Computed values

Q: What does DFT (r2SCAN) give for the tetragonal Zn2CdMg2S5(1 0 0) surface [No. 119] (3.9 Å thin film)?
A: The calculated band gap is 3.14 eV.

Q: What does MS0 give for tetragonal In3MgBa [No. 119]?
A: The calculated band gap is 0.00 eV.

Q: What does SCAN give for orthorhombic MgCs2Si [No. 63]?
A: The calculated band gap is 0.55 eV.

Task: estimate the DFT (LDA) result for a nanosheet of monoclinic ScBr2I [No. 12] (1L).
Answer: calculated band gap 2.49 eV

Task: estimate the hybrid DFT (HSE06) result for the (100) surface of Au3Cu [I4/mmm] (7.9 Å film).
Answer: calculated band gap 0.00 eV
Experiment gives bulk Au3Cu (ordered L1_2, Pm-3m) a band gap of 0 eV (metallic, no gap).

Q: What does HSE06+D3 give for a nanosheet of trigonal TeP2O6F2 [No. 147] (1L)?
A: The calculated band gap is 5.36 eV.

Q: What does r2SCAN+SOC give for the (101) surface of Pt3Ag2 [I4/mmm] (8.3 Å film)?
A: The calculated band gap is 0.00 eV.

Q: What does DFT-PBEsol give for the (100) surface of BaAu2InSn [I-4m2] (6.9 Å film)?
A: The calculated band gap is 0.00 eV.

Q: What does DFT-PBEsol give for the rhombohedral ThSrCl6(10-10) surface [No. 148] (9.8 Å thin film)?
A: The calculated band gap is 2.58 eV.

Task: estimate the hybrid DFT (HSE06) result for the (010) surface of CoAl2Si2 [C2/m] (5.5 Å film).
Answer: calculated band gap 0.00 eV

Task: estimate the DFT (LDA) result for the (100) surface of FePt3 [I4/mmm] (5.8 Å film).
Answer: calculated band gap 0.00 eV

Task: estimate the BLYP result for CuInS2 [Pnma].
Answer: calculated band gap 0.40 eV
Experiment gives CuInS2 (chalcopyrite, I-42d) a band gap of 1.5 eV.

Task: estimate the HSEsol+SOC result for rhombohedral NiSrH6 [No. 166].
Answer: calculated band gap 2.91 eV

Task: estimate the DFT (r2SCAN) result for a (11-20) film of LaAgPb (about 7 Å thick, with Au for the outermost Ag).
Answer: calculated band gap 0.00 eV

Q: What does DFT (r2SCAN) give for the (110) surface of V3W [Fm-3m] (6.4 Å film)?
A: The calculated band gap is 0.00 eV.

Q: What does sX-LDA give for the (100) surface of CaY2As2 [P4/mbm] (11.6 Å film)?
A: The calculated band gap is 0.00 eV.

Task: estimate the hybrid DFT (HSE06) result for a thin film exposing the (10-10) face of Zn6Pt3Sr2 (around 13 Å in thickness, indices relative to the ordered structure's axes, outermost Pt exchanged for Au).
Answer: calculated band gap 0.00 eV

Q: What does hybrid DFT (HSE06) give for the tetragonal SnZr2(1 0 1) surface [No. 140] (6.6 Å thin film)?
A: The calculated band gap is 0.00 eV.

Q: What does DFT-PBEsol give for orthorhombic Hf2Co4Si3Ge [No. 38] (remark: doubtful: it relaxed to a cell whose proportions differ from the given one's by over 8%)?
A: The calculated band gap is 0.00 eV.

Task: estimate the GAM result for orthorhombic AlGaHf4N2 [No. 38].
Answer: calculated band gap 0.00 eV

Task: estimate the HSEsol+SOC result for a thin film exposing the (001) face of NiScMg (around 8 Å in thickness, indices relative to the ordered structure's axes, outermost Mg exchanged for Zn).
Answer: calculated band gap 0.00 eV

Q: What does hybrid DFT (HSE06) give for the tetragonal CuZrGe(0 0 1) surface [No. 129] (13.3 Å thin film)?
A: The calculated band gap is 0.00 eV.

Task: estimate the HSE12s result for a (0 1 0) slab of monoclinic SrTiO3 (strontium titanate) [No. 11] (5.8 Å thin film).
Answer: calculated band gap 5.08 eV
In experiments on bulk SrTiO3 (cubic perovskite, Pm-3m), the band gap is 3.2 eV.

Q: What does hybrid DFT (HSE06) give for a thin film exposing the (11-20) face of ScKSe2 (approximately 14 Å thick, indexed in the unit cell of the ordered structure)?
A: The calculated band gap is 2.38 eV.